Calculated properties

1. GeTe2Se2S6O18F6 [P-1, no. 2]: HSE06+D3 volume 16.6 Å³ per atom